Calculations on the reaction Ir(cod)Cp(g) + 5/4 CH3CH2OH(g) → Ir(s) + 13/8 cod(g) + 5/4 CH3CHO(g) (cod: 1,5-cyclooctadiene) with r2SCAN+rVV10//rev-vdW-DF2 (remark: this method missed its lab check, putting depositions too far uphill) yield an electronic reaction energy of 0.20 eV, a reaction free energy with each gas at 1 bar (200 °C) of -0.48 eV, a reaction free energy with each gas at 1 bar (300 °C) of -0.61 eV and a reaction free energy with each gas at 1 bar (400 °C) of -0.74 eV.